Simulation summary

| crystal | case | method | remark | ¹⁷O quadrupolar coupling constant C_Q [MHz] | quadrupolar asymmetry |
|---|---|---|---|---|---|
| a-InGaZnO4 (cooling rate 270 K/ps) | O atom (bonded to 3 Ga and 1 Zn; 3.10 Å from the defect) at interstitial H (charge -1; as a hydroxyl; nearest metals Zn at 2.5 Å, Ga at 2.8 Å, In at 2.9 Å, Zn at 3.0 Å and Ga at 3.1 Å) | r2SCAN meta-GGA | such values missed their lab check; a learned potential made the glass; metals trap two of the electrons, and in HSE06 such forms are almost never as stable as charge +1; includes a lasting rearrangement of the glass | 3.46 | 0.51 |